Computed values

Q: What does MACE-MPA-0 (machine-learned potential) give for Sc2InTe (R3m)?
A: The bulk modulus K is 57 GPa.

Task: estimate the PET-OMat-S (machine-learned potential) result for GaIn6Sb2As5 (R3m).
Answer: bulk modulus K 45 GPa

Task: estimate the SevenNet-0 (machine-learned potential) result for Sc2RuNi (P4/mmm).
Answer: bulk modulus K 122 GPa

Task: estimate the MACE-MPA-0 (machine-learned potential) result for Ca2TlIO6 (R3).
Answer: bulk modulus K 80 GPa

Task: estimate the optB88-vdW result for Mg2SeTe (R-3m).
Answer: bulk modulus K 55 GPa

Task: estimate the PBEsol result for ScInZr4N6 (C2/m).
Answer: bulk modulus K 238 GPa

Task: estimate the PBEsol result for VMoWS4 (Cm) (remark: not the ground state).
Answer: bulk modulus K 99 GPa

Q: What does MACE-MPA-0 (machine-learned potential) give for WRu2Ir (Cmcm)?
A: The bulk modulus K is 387 GPa.

Task: estimate the PET-MAD-S 1.6 (machine-learned potential) result for YTiP2 (R-3m).
Answer: bulk modulus K 103 GPa

Q: What does PBEsol give for CaTaGe (P4/nmm)?
A: The bulk modulus K is 69 GPa.

Task: estimate the rVV10 result for Zr2Sn2PtS10 (P-3m1).
Answer: bulk modulus K 40 GPa

Task: estimate the PBEsol result for CaGaAlTe4 (P4/nbm).
Answer: bulk modulus K 31 GPa